We ran vdW-DF-C09 on AuCuY2 (Fm-3m) and found that its DOS within ~0.2 eV of EF is 0.555 states/eV per atom and its ⟨vF⟩ is 4.370 10⁵ m/s.
When Mg2YFe2 (I4/mmm) is calculated with DFT-PBEsol (remark: without LO-TO splitting), the maximum zone-center phonon frequency (no LO-TO splitting) is 347 1/cm.
We ran BEEF-vdW on Zr2As (P-62m) and found that its DOS within ~0.2 eV of EF is 0.894 states/eV per atom.
We ran PET-OMAD-S+D3(BJ) (machine-learned potential) on TlMgScI2Br4 (C2) (remark: without LO-TO splitting) and found that its maximum zone-center phonon frequency (no LO-TO splitting) is 277 1/cm.
When B4P3N (Imm2) (+3% biaxial strain in the (010) plane) is calculated with GFN1-xTB (tight binding), the elastic strain energy is 46.70 meV/atom and the half-trace of the in-plane stress tensor (compression negative) is 16.46 GPa.
When RuMoTi2 (P4/mmm) is calculated with SevenNet-0 (machine-learned potential), the bulk elastic modulus is 211 GPa.
We ran MACE-MPA-0 (machine-learned potential) on Pd4W (I4/m) (remark: without LO-TO splitting) and found that its maximum zone-center phonon frequency (no LO-TO splitting) is 200 1/cm.
When Sr2ScRuO6 (Fm-3m) is calculated with PBEsol+DMFT (remark: not the ground state), the computed energy gap is 1.14 eV.